DFT results

1. amorphous InGaZnO4 (cooled at 3 K/ps), O atom (bonded to 2 Ga and 1 Zn; 3.98 Å from the defect) at interstitial H (charge -1; as H on metal; nearest metals Ga at 1.7 Å, Zn at 1.9 Å, Ga at 2.4 Å, Ga at 2.6 Å and Ga at 3.2 Å): LAK on r2SCAN geometries (remark: such values missed their lab check; a learned potential made the glass; usually not the lowest form at this charge) C_Q (e²qQ/h) of ¹⁷O 4.40 MHz